Simulation summary

compound & theory & remark & D(0 K) [eV] \\
\hline
gas-phase dissociation Zr(NMe2)4⁺ → Zr(NMe2)3⁺ + NMe2 & ωB97M-V//ωB97X-D3(BJ) & not checked against measurements & 2.16 \\